First-principles data

- amorphous indium gallium zinc oxide with an atomic ratio of In:Ga:Zn = 2:1:1, O atom (bonded to 3 In and 1 Zn at 1.96 to 2.27 Å), quenched, defect-free, sample ID 7: HSE06 on r2SCAN geometries (remark: such values missed their lab check; a learned potential made the glass) C_Q(¹⁷O) 2.23 MHz
- gas-phase fragmentation of the SiHCl₂Br⁻ anion to SiHClBr⁻ and atomic chlorine: ωB97M-V//ωB97X-D3(BJ) (remark: not checked against measurements) dissociation energy D_0 2.83 eV
- stepped H-covered Si(001)-(2×1) with SB steps of the nonrebonded type, reaction SiCl4(g) + H* → SiCl3* + HCl(g) (exchange with a surface group; the two bonds swap partners) at a surface Si atom at a step's edge, 4.73 nm² supercell: transition-state theory on r2SCAN+rVV10 (remark: not checked against measurements) log₁₀ of the first-order rate constant for reaction from the adsorbed state, in s⁻¹, at 800 °C 0.8
- bare Co(0001), Si atom (in H4Si2; bonded to 2 H and Si, and to 3 Co of the surface; one of 2 alike) of reacted Si2H6 (split into H4Si2 (on Co) and 2 × H (on Co)), coverage 1.19 per nm²: PBEsol ΔSCF on r2SCAN+rVV10 geometries (remark: not checked against measurements; other products may be lower) Si 2p3/2 binding energy shift with respect to Si bound to 3 H and another Si in gaseous Si₂H₆ (adsorbate-free surface's work function added) -2.01 eV
- clean (111) surface of rhodium, O atom (bonded to 2 H, and to Rh of the surface) of intact adsorbed H2O, 1.01 nm⁻² coverage: r2SCAN on r2SCAN+rVV10 geometries ground-state Bader charge of O -1.23 e, Bader charge on core-ionised O, counting the hole's positive charge -0.99 e, ΔN_Bader of the adsorbate (core-hole state minus ground state, overestimates charge transfer) 0.50
- polar orthorhombic ZrO₂ (Pca2₁) with N on 6.25% of anion sites, charge-compensated by vacancies on 3.12% of O sites, zero stress, Zr₃₂O₅₈N₄ supercell, single domain, axis 1 ∥ long axis, axis 3 ∥ P (fluorite reference): PBEsol (remark: not checked against measurements; the polar phase is strongly distorted; a more distorted form of the stress-free polar phase is lower) d33 piezoelectric coefficient -0.2 pm/V, d31 piezoelectric coefficient -0.1 pm/V, d32 piezoelectric coefficient -2.0 pm/V, d15 piezoelectric coefficient 1.5 pm/V, d24 piezoelectric coefficient 15.6 pm/V, effective thin-film piezoelectric constant d33,f, clamped in plane, along c -0.90 pm/V
- bare ruthenium(0001), reaction [C4H10O3P]H* + Ru(EtCp)(dmpd) → [C4H10O3P]Ru(EtCp)* + Hdmpd (Ru(EtCp)(dmpd) = (2,4-dimethylpentadienyl)(ethylcyclopentadienyl)ruthenium) at a full inhibitor layer of butylphosphonic acid (bound by BuPO3H2 → PC4H10O3* + ½ H2; 5.7 per nm²), less one molecule per cell,, 1.57 nm² surface unit cell, gas-phase pressure of 10 Pa: transition-state theory on rev-vdW-DF2//r2SCAN+rVV10 (remark: not checked against measurements; from a constrained structure, not a true saddle; the reference layer relaxed to a lower form; with estimated vibrations) log10 of the surface reaction rate constant relative to the adsorbed state, k in s⁻¹, T = 250 °C -26.7
- a-InGaZnO₄ (low density, 5.53 g/cc), O atom (bonded to 2 In and 1 Zn at 1.93 to 2.06 Å), quenched, defect-free, sample ID 6: HSE06 on r2SCAN geometries (remark: such values missed their lab check; a learned potential made the glass) C_Q(¹⁷O) 5.62 MHz
- added Cu atom in a-HfSiO₄, charge q = -1, EF − E_VBM = Eg/2, mean of the per-cell minimum-energy sites: PBEsol on r2SCAN geometries (remark: not checked against measurements; a learned potential made the glass) formation energy in the Cu-rich limit (bulk Cu reference) 3.06 eV, solution energy referenced to the isolated Cu atom -1.01 eV
- pair of neutral Y and Ag atoms in vacuum, state: lowest found, ratio: interaction energy / unscreened nuclear repulsion energy: scalar-relativistic r2SCAN (remark: not checked against measurements) screening function of the repulsive pair potential at 0.3 Å 0.123, screening function of the repulsive pair potential at 0.35 Å 0.0983, screening function of the repulsive pair potential at 0.4 Å 0.0790, screening function of the repulsive pair potential at 0.45 Å 0.0626, screening function of the repulsive pair potential at 0.5 Å 0.0505, screening function of the repulsive pair potential at 0.6 Å 0.0345
- amorphous indium gallium zinc oxide with an atomic ratio of In:Ga:Zn = 5:1:6, H atom (neighbours In at 2.01 Å (which has 5 O), In at 2.02 Å (5 O); nearest O at 2.58 and 2.76 Å) at an O vacancy holding two H (charge 0; as two H on metals; the missing O was bonded to 3 In; nearest metals In at 2.0 Å, In at 2.4 Å, In at 2.5 Å, In at 2.6 Å and In at 3.1 Å): HSE06 on r2SCAN geometries (remark: such values missed their lab check, which had only other elements; a learned potential made the glass; includes a lasting rearrangement of the glass) ²H QCC (C_Q) 0.042 MHz, η (EFG) 0.21
- gas-phase reaction Al(iPr-amd)Cl2 → AlHCl2 + CH3CH(CH3)NC(CH3)NC(CH3)CH3, iPr-amd: N,N'-diisopropylacetamidinate: transition-state theory on r2SCAN-D4//PBE0-D3(BJ) with Lindemann falloff (remark: the same calculation in ωB97M-V missed its lab check on main-group rates; the saddle lies below the separated products; a bond opens before this saddle, over an unknown barrier) log10 of an upper bound on the rate constant in s⁻¹ at 300 °C, in 100 Pa of N₂ -8.3
- intermediate in the aqueous cleavage of the Si-B bond of SiH2(OH)-BH3⁻ (a cluster model of boron-doped silicon) by water, 3 further explicit waters, in pure water, direct path with no adduct; at this point: with the bond whole: ωB97M-V/SMD//B3LYP-D4 Wiberg bond order (WBO) of the silicon–boron bond to the leaving group 0.27, IAO charge on the central Si atom 1.25 e, charge of the departing B atom in the intrinsic atomic orbital basis -0.34 e
- gas-phase dissociative electron attachment e⁻ + TiCpCl → TiCp⁻ + Cl: B2GP-PLYP-D3(BJ)//ωB97X-D3(BJ) (remark: not checked against measurements; a ground state's spin is unsure) thermochemical threshold Eth(0 K) 5.05 eV
- pair of neutral Pd and Hf atoms in vacuum, lowest state identified, spin-unrestricted SCF: scalar-relativistic r2SCAN net number of unpaired electrons at 1.5 Å 2, net number of unpaired electrons at 1.6 Å 2, net number of unpaired electrons at 1.8 Å 2, net number of unpaired electrons at 2 Å 2, net number of unpaired electrons at 2.2 Å 2
- half-Heusler SnAuMg, no grain boundaries, completely diffuse surface scattering, orientation average: r2SCAN+SOC + a Boltzmann size-effect model (remark: not checked against measurements; its bulk resistivity comes from a calculation that missed its lab check) electrical resistivity at T = 295 K for a square cross-section interconnect line with 5 nm width 33.2 uOhm cm, electrical resistivity at T = 295 K for a square cross-section interconnect line with 10 nm width 20.8 uOhm cm, electrical resistivity at T = 295 K for a square cross-section interconnect line with 20 nm width 14.5 uOhm cm, electrical resistivity at T = 295 K for a square cross-section interconnect line with 50 nm width 10.7 uOhm cm
- Pd₅Sr [P6/mmm, No. 191], cell and coordinates from the r²SCAN meta-GGA: LAK + Boltzmann transport with a constant mean free path (remark: not checked against measurements) transverse orbital magnetoresistance Δρ/ρ at Bλ = 100 T nm (averaged over three axes) 2.2 %, transverse orbital magnetoresistance Δρ/ρ at Bλ = 1000 T nm (averaged over three axes) 44 %, longitudinal orbital MR (three-axis average, field × mean free path = 100 T nm) 1.1 %, longitudinal orbital MR (three-axis average, field × mean free path = 1000 T nm) 18 %
- amorphous SiO2 with 4.1 OH per nm², band of the O-H stretch of weakly hydrogen-bonded OH bonded to Si (one mode per cell), 1.5 nm² cell: PBEsol (remark: not checked against measurements; one small patch, and a learned potential made the glass; rough, from few k-points) infrared intensity per cell, sum of the two in-plane polarizations 280 km/mol
- single Ni atom on suspended single-layer 1T-SnS₂ with one V_S in the top face, adsorption from the upper side, 47 sheet atoms per supercell: r2SCAN+rVV10 highest occupied molecular orbital (HOMO) energy with respect to the vacuum on the atom's side of the sheet -6.17 eV, LUMO energy relative to the vacuum level on the atom's side -5.15 eV
- 2H-WS₂, Li_W: DD-RSH-CAM acceptor level (-/0) above Ev 0.26 eV, acceptor level (-/0) below Ec 1.36 eV, double acceptor level (2-/-) above Ev 1.02 eV, double acceptor level (2-/-) below Ec 0.60 eV
- ceria (CeO₂), F_O, Δμ_F = 0 eV, Δμ_O = 0 eV, relative to the elemental phases: r2SCAN with HSE06 band edges + a polaron self-interaction correction (remark: not checked against measurements) defect formation energy at the valence band maximum (q = 0) -0.81 eV
- reaction of water with GeH(GeH₃)₂-H (a cluster model for germanium) that breaks the Ge-H bond in aqueous solution, direct mechanism in pure water, no adduct, 4 extra explicit H2O: PBE0-D3(BJ)/SMD//B3LYP-D4 (remark: this method missed its lab check) ΔG of the reactant complex vs. separated reactants (25 °C) 20.7 kJ/mol, free energy barrier measured from the isolated reactants at 25 °C for forming Ge–O and breaking Ge–H with 5 H transfers 178.1 kJ/mol, G(product complex) − G(separated reactants) at 25 °C 28.5 kJ/mol
- loss of one Si atom from adsorbed SiOH to the Mo(321) surface, leaving OH* and Si*: harmonic transition-state theory on RPBE//rev-vdW-DF2 200 °C forward rate constant, log10(k/s⁻¹) 10.8, 300 °C forward rate constant, log10(k/s⁻¹) 11.1, 400 °C forward rate constant, log10(k/s⁻¹) 11.4, common logarithm of the rate constant of the back reaction in s⁻¹ per site, at 300 °C and unit coverages 2.4
- Cu (311) surface [Fm3̄m, No. 225], topmost Cu site, optimized 1×1 slab, 16.2 Å thick, cut between layers with spacing d = 1.08 Å: r2SCAN vertical shift from the bulk lattice site (positive towards the vacuum) -0.11 Å, displacement parallel to the surface from the ideal bulk site 0.00 Å, net Bader charge -0.02 e, minimum Cu-Cu distance 2.441 Å